DFT results

With ωB97X-D3(BJ), we obtain for gaseous IrH(CO)3⁺ (doublet, cation of: tricarbonylhydridoiridium) a ∠(C–Ir–H)_max of 180 °.
With RPBE//rev-vdW-DF2, we obtain for NiO [R-3m] (remark: not checked against measurements; open d shells are described poorly without a U) a Gf at 200 °C vs. solid Ni and O₂ gas at 1 bar (harmonic) of -0.305 eV atom⁻¹, a Gf at 300 °C vs. solid Ni and O₂ gas at 1 bar (harmonic) of -0.262 eV atom⁻¹ and a Gf at 400 °C vs. solid Ni and O₂ gas at 1 bar (harmonic) of -0.219 eV atom⁻¹.